Simulation summary

| Compound | System | Method | Remark | Maximum harmonic vibrational wavenumber of H [1/cm] | net Bader charge of H [e] |
|---|---|---|---|---|---|
| O vacancy filled by one H in amorphous In-Hf-Zn oxide, In:Hf:Zn atomic ratio 3:1:2 | charge -1, with H bonded to Zn at 1.67 Å, Hf at 2.14 Å, Hf at 2.22 Å, and 2.31 Å from the nearest O | DFT-r2SCAN | a learned potential made the glass; this method's wavenumbers just missed their lab check | 1632 | -0.55 |
| interstitial H in amorphous In-Ga-Sn oxide (In:Ga:Sn = 1:1:1) | charge -1, with H bonded to Sn at 1.81 Å, and 2.54 Å from the nearest O | DFT-r2SCAN | a learned potential made the glass; this method's wavenumbers just missed their lab check | 1507 | -0.45 |
| interstitial H in amorphous Ga-Sn-Zn oxide (Ga:Sn:Zn = 1:2:4) | charge -1, with H bonded to Ga at 1.67 Å, Zn at 1.73 Å, and 2.42 Å from the nearest O | DFT-r2SCAN | a learned potential made the glass; this method's wavenumbers just missed their lab check | 1570 | -0.45 |
| H_i defect in amorphous In-Si oxide, cation ratio In:Si = 14:1 | charge -1, with H bonded to In at 1.92 Å, In at 1.95 Å, and 2.42 Å from the nearest O | DFT-r2SCAN | a learned potential made the glass; this method's wavenumbers just missed their lab check | 1284 | -0.45 |